First-principles data

| formula | space group | case | theory | remark | result |
|---|---|---|---|---|---|
| Fe2 Pt1 | I41/amd | (001) surface plane, 22.6 Å thick film | r2SCAN meta-GGA | - | electronic density of states near the Fermi level (within about 0.2 eV) 0.731 states/eV per atom; spin polarisation in the vicinity of the Fermi level -68.78 %; largest single-site spin moment (m_max) 3.409 μB |
| In2 Ir1 Sr1 | Cmcm | (001) surface plane, 12.1 Å thick film | HSE06 hybrid DFT | - | electronic density of states near the Fermi level (within about 0.2 eV) 0.473 states/eV per atom |
| Hf2 Se5 Te3 Ti2 | Pm | atomically thin sheet, number of layers: 3 | HSE06+D3(BJ) | - | electronic density of states near the Fermi level (within about 0.2 eV) 0.147 states/eV per atom |
| N1 Ti2 Zn1 | Cmcm | (001) surface plane, 4.1 Å thick film | DFT (PBEsol) | - | electronic density of states near the Fermi level (within about 0.2 eV) 0.756 states/eV per atom |
| elemental rhodium (Rh) | - | film, in (0001) orientation,, ≈13 Å thick, Rh → Ru substitution at the outermost Rh sites | DFT-LDA | - | electronic density of states near the Fermi level (within about 0.2 eV) 1.399 states/eV per atom |
| Fe2 Pt1 Ta1 | I-4m2 | (100) surface plane, 3.7 Å thick film | TASK | - | electronic density of states near the Fermi level (within about 0.2 eV) 0.638 states/eV per atom; spin polarisation in the vicinity of the Fermi level -41.37 %; largest single-site spin moment (m_max) 3.225 μB |
| N5 Nb1 Y4 | I4 | - | HSE06 hybrid DFT | - | electronic density of states near the Fermi level (within about 0.2 eV) 0.234 states/eV per atom |
| Ga5 La4 Y1 | P4/mmm | - | r2SCAN+SOC | - | electronic density of states near the Fermi level (within about 0.2 eV) 0.502 states/eV per atom |
| Ba1 Sr1 | Fd-3m | (110) surface plane, 10.1 Å thick film | DFT (PBEsol) | doubtful | electronic density of states near the Fermi level (within about 0.2 eV) 1.227 states/eV per atom |
| InBiS2 | - | (100) film, about 12 Å thick (on the ordered crystal's own axes) | HISS+SOC | - | electronic density of states near the Fermi level (within about 0.2 eV) 0.159 states/eV per atom |
| La2 Pd6 Sn1 | P-3m1 | (10-10) surface plane, 9.9 Å thick film | r2SCAN meta-GGA | doubtful | electronic density of states near the Fermi level (within about 0.2 eV) 0.583 states/eV per atom |
| HgTl | Pm-3m | (110) surface, 8.0 Å film | vdW-DF | - | electronic density of states near the Fermi level (within about 0.2 eV) 0.617 states/eV per atom |
| YScSb2 | P-3m1 | (11-20) surface, 12.6 Å film | HSE06 hybrid DFT | - | electronic density of states near the Fermi level (within about 0.2 eV) 0.092 states/eV per atom |
| In1 Rh1 U1 | P-62m | (10-10) surface plane, 12.3 Å thick film | DFT (PBEsol) | - | electronic density of states near the Fermi level (within about 0.2 eV) 2.167 states/eV per atom; spin polarisation in the vicinity of the Fermi level 61.11 %; largest single-site spin moment (m_max) 1.956 μB |
| Ba2 Mg1 Sr8 | C2/m | (110) surface plane, 6.1 Å thick film | DFT (PBEsol) | - | electronic density of states near the Fermi level (within about 0.2 eV) 1.435 states/eV per atom |
| Ca1 Pt2 Y1 | Amm2 | (010) surface plane, 9.6 Å thick film | N12 | - | electronic density of states near the Fermi level (within about 0.2 eV) 0.580 states/eV per atom |
| Nb1 Rh1 | P2/m | (001) surface plane, 4.5 Å thick film | HSE06 hybrid DFT | - | electronic density of states near the Fermi level (within about 0.2 eV) 0.969 states/eV per atom |
| Au2 Sb1 Sn1 | R3m | (11-20) surface plane, 10.3 Å thick film | vdW-DF-cx | doubtful | electronic density of states near the Fermi level (within about 0.2 eV) 0.375 states/eV per atom |
| Au1 Cu2 In1 Sn4 | P-3m1 | (10-10) surface plane, 11.3 Å thick film | DFT (PBEsol) | - | electronic density of states near the Fermi level (within about 0.2 eV) 0.354 states/eV per atom |
| Al3 Ni2 Ru1 | P4/mmm | (101) surface plane, 8.4 Å thick film | HSE06 hybrid DFT | - | electronic density of states near the Fermi level (within about 0.2 eV) 0.312 states/eV per atom |
| ruthenium monoboride (RuB) | Immm | (010) surface plane, 4.9 Å thick film | DFT (PBEsol) | - | electronic density of states near the Fermi level (within about 0.2 eV) 0.715 states/eV per atom |
| Ca1 Ru1 Sn1 | P4/nmm | (100) surface plane, 13.5 Å thick film | BLYP | - | electronic density of states near the Fermi level (within about 0.2 eV) 0.594 states/eV per atom |
| Ga2 In2 La3 | C2/m | (010) surface plane, 6.2 Å thick film | HSE12 | - | electronic density of states near the Fermi level (within about 0.2 eV) 0.500 states/eV per atom |
| SrMnIrP2 | I-4m2 | (100) surface, 7.9 Å film | BLYP | - | electronic density of states near the Fermi level (within about 0.2 eV) 0.555 states/eV per atom; spin polarisation in the vicinity of the Fermi level -43.28 %; largest single-site spin moment (m_max) 2.484 μB |
| ZrIr2Si | Cmcm | - | r2SCAN+SOC | - | electronic density of states near the Fermi level (within about 0.2 eV) 0.567 states/eV per atom |
| Mo1 Ta7 | - | film, in (100) orientation,, approx. thickness: 9 Å, orientation: {110} (parent cubic basis) | HSE06 hybrid DFT | - | electronic density of states near the Fermi level (within about 0.2 eV) 0.776 states/eV per atom |
| Rh2 Ti1 | - | film, in (010) orientation,, ≈12 Å thick, Ti → Hf substitution at the outermost Ti sites | r2SCAN meta-GGA | - | electronic density of states near the Fermi level (within about 0.2 eV) 0.729 states/eV per atom |
| Cu1 Pt2 | - | film, in (0001) orientation,, ≈13 Å thick, Pt → Ni substitution at the outermost Pt sites | DFT (PBEsol) | doubtful | electronic density of states near the Fermi level (within about 0.2 eV) 1.554 states/eV per atom |
| SrRh2As2 | I4/mmm | (100) surface, 6.0 Å film | r2SCAN meta-GGA | - | electronic density of states near the Fermi level (within about 0.2 eV) 0.654 states/eV per atom |
| N5 Nb3 Ti2 | I4/mmm | (110) surface plane, 6.5 Å thick film | HSE06 hybrid DFT | - | electronic density of states near the Fermi level (within about 0.2 eV) 0.403 states/eV per atom |
| C1 Ga2 Mn2 Sc2 | C2/m | (100) surface plane, 13.0 Å thick film | HSE06 hybrid DFT | - | electronic density of states near the Fermi level (within about 0.2 eV) 0.352 states/eV per atom; spin polarisation in the vicinity of the Fermi level 24.14 %; largest single-site spin moment (m_max) 3.902 μB |
| In3 Rh2 | P-3m1 | (0001) surface plane, 21.9 Å thick film | HSEsol | - | electronic density of states near the Fermi level (within about 0.2 eV) 0.430 states/eV per atom |